hexagonal Hf2CAs (space group P63/mmc, no. 194), -1% biaxial strain parallel to (0001) by DFT (PBEsol) → volume 15.3 Å³/atom
rhombohedral Sc3C (space group R-3c, no. 167) by SevenNet-l3i5 (machine-learned potential) → Voigt–Reuss–Hill shear modulus 35.37 GPa, Young's modulus (Voigt–Reuss–Hill average) 92.57 GPa, C11 122.3 GPa, C12 45.95 GPa, C13 60.84 GPa, C33 155.3 GPa